- Fe9Hf2Sc (R-3m): r2SCAN Sc-site μ_spin magnitude (incl. SOC) 0.52 μB, Hf-site μ_spin magnitude (incl. SOC) 0.60 μB, net μ_spin (SOC) 18.19 μB per formula unit
- BaCm2F8 (C2/m): r2SCAN size of the spin moment μS per curium atom with spin-orbit interaction included 6.26 μB
- Ba2In4Pt3Rh (P-4m2): r2SCAN Rh-site μ_spin magnitude (incl. SOC) 0.22 μB, net μ_spin (SOC) 0.29 μB per formula unit
- PbPu(BO3)2 (R-3): r2SCAN Pu-site μ_spin magnitude (incl. SOC) 3.43 μB, net μ_spin (SOC) 3.84 μB per formula unit
- Fe5Pt6Zn (C2/m): r2SCAN Pt-site μ_spin magnitude (incl. SOC) 0.37 μB, net μ_spin (SOC) 18.12 μB per formula unit
- CaO6Pb2Ru (R-3): r2SCAN Ru-site μ_spin magnitude (incl. SOC) 1.19 μB, net μ_spin (SOC) 1.99 μB per formula unit
- Sn2MoO6 (P321): r²SCAN+U Mo-site μ_spin magnitude (incl. SOC) 1.12 μB
- CrNb2Te6 (P-1): r²SCAN+rVV10 Cr-site μ_spin magnitude (incl. SOC) 2.92 μB
- Fe2IrNi (Cmmm): r2SCAN Fe-site μ_spin magnitude (incl. SOC) 3.15 μB
- CrO4Ta (Cmmm): r²SCAN+U Cr-site μ_spin magnitude (incl. SOC) 2.45 μB
- La2PdPt2Sn3Yb (Amm2): r2SCAN Yb-site μ_spin magnitude (incl. SOC) 0.20 μB
- Ni6PtSb (Fm-3m): r2SCAN Ni-site μ_spin magnitude (incl. SOC) 0.63 μB, Pt-site μ_spin magnitude (incl. SOC) 0.28 μB, net μ_spin (SOC) 3.78 μB per formula unit